Pd$_6$Mg$_2$B in Fm$\bar{3}$m, uniaxially strained by +3% along [110] by SevenNet-l3i5 (machine-learned potential) => strain energy E$_s$ 3.415 meV per atom, axial stress under uniaxial loading (tensile positive) 2.351 GPa
SnHg$_3$Te$_3$S in Cm by DFT (PBEsol) => formation energy per atom -0.1 eV/atom
Ni$_4$Pd$_2$FeMn in P4/mmm, +0.5% biaxial strain parallel to (001) by DFT (PBEsol) => length of lattice vector a 3.660 Å, unit-cell parameter c 7.166 Å, volumetric mass density 9.662 g cm⁻³, average nearest-neighbor distance 2.551 Å, shortest Ni–neighbor distance in the first coordination shell 2.540 Å, d$_{max}$ from Ni to its first coordination shell 2.588 Å
Pb2ZnS2Se in Cmc21, -0.5% biaxial strain in the (001) plane by GW (G0W0@r²SCAN) => calculated VBM–CBM gap 1.5 eV
VTa$_5$Si$_4$ in P4/m by DFT (r2SCAN) => formation energy per atom -0.6 eV/atom
As$_2$TeSeBr$_2$ in Pm by rev-vdW-DF2 => calculated lowest direct bandgap 1.020 eV
Pb$_2$CaS$_3$ in P$\bar{3}$m1 by WC (remark: without LO-TO splitting) => highest Γ-point phonon frequency 265 cm⁻¹
α-CTa$_2$ in P$\bar{3}$m1 by rev-vdW-DF2 => near-Fermi-level density of states (DOS, window half-width ≈ 0.2 eV) 0.238 states/eV per atom, Fermi velocity averaged over the Fermi surface 4.612 10⁵ m/s
Hf3Br2Cl4 in P3m1, -1.5% biaxial strain in the (0001) plane by r²SCAN+D3(BJ) => hole eff. mass (directional harmonic avg.) 0.559 m_0, strain energy E$_s$ 6.268 meV per atom, average in-plane normal stress (+ tensile, − compressive) -2.903 GPa
ordered Zr$_{0.5}$Ti$_{0.5}$Ir$_2$Cu in P4/mmm, +1% biaxial strain parallel to (100) by MACE-MPA-0 (machine-learned potential) => strain energy E$_s$ 3.129 meV per atom, average in-plane normal stress (+ tensile, − compressive) 3.338 GPa
ordered NaHgGe$_{0.5}$Sn$_{0.5}$ in P$\bar{6}$m2 by r²SCAN+SOC => volume per atom 24 Å³ per atom
Y$_3$P$_2$Bi in P$\bar{3}$m1 by PET-OMat-S (machine-learned potential) => minimum optical phonon frequency ω$_{min}$ at the Γ point (imaginary modes negative) 43.45 cm⁻¹
Rh5Pd in P-3m1 by DFT (r2SCAN) => near-Fermi-level density of states (DOS, window half-width ≈ 0.2 eV) 1.396 states/eV per atom
In$_5$CuNi$_2$ in Imm2, at 4 GPa by PET-OMAD-S (machine-learned potential) => volume per atom 18 Å³ per atom
ordered Cd$_{0.25}$Mg$_{0.75}$S$_{0.625}$Te$_{0.375}$ in P3m1, -1% biaxial strain parallel to (0001) by DFT (r2SCAN) => hole eff. mass (directional harmonic avg.) 0.378 m_0, strain energy E$_s$ 1.602 meV per atom, average in-plane normal stress (+ tensile, − compressive) -0.898 GPa
Mo$_3$VB$_4$ in Cmc2$_1$, Cmc21 configuration, 50% heteroatomic pairs by DFT (LDA) (remark: doubtful: it includes the strain energy of another functional's geometry) => formation energy per atom -0.6 eV/atom
HfTi3O8 in Immm by hybrid DFT (HSE06) => calculated lowest direct bandgap 3.791 eV, hole eff. mass (directional harmonic avg.) 2.249 m_0
Pd$_2$Pt$_5$Nb in I4/mmm by RPA@r²SCAN => formation energy per atom -0.4 eV/atom
Sr in Im$\bar{3}$m by WC => near-Fermi-level density of states (DOS, window half-width ≈ 0.2 eV) 0.860 states/eV per atom, Fermi velocity averaged over the Fermi surface 3.280 10⁵ m/s, Hill shear modulus 9.39 GPa, aggregate Young's modulus Y (VRH) 23.39 GPa, Poisson's ratio (Hill) 0.245 [measured: Sr (Fm-3m): Young's modulus 15.7 GPa; Sr (fcc, Fm-3m): shear modulus 6.1 GPa, Poisson's ratio 0.28 (polycrystal)]
Co$_4$IrTa in F$\bar{4}$3m, -1.5% biaxial strain parallel to (001) by MACE-MPA-0 (machine-learned potential) => volume per atom 12 Å³ per atom
InBN$_2$ in P3m1 by DFT (PBEsol) => conduction-band effective mass 0.17 m_0
TiMgBr$_6$ in R$\bar{3}$ by WC => volume per atom 26 Å³ per atom
Au2SiSe2S in Cmc21 by DFT (PBEsol) => formation energy per atom -0.2 eV/atom
Sc2GaAlN4 in I-4, -3% uniaxial strain along [110] by hybrid DFT (HSE06) => calculated VBM–CBM gap 4.0 eV